First-principles data

Compound	Space group	Theory	Remark	CdSnAsSb–CdSnBiSb mixing energy (R3m endmembers as reference) [meV/atom]
Cd₃Sn₃BiAs₂Sb₃	Cm, No. 8	BLYP	doubtful: it includes the strain energy of another functional's geometry	1.097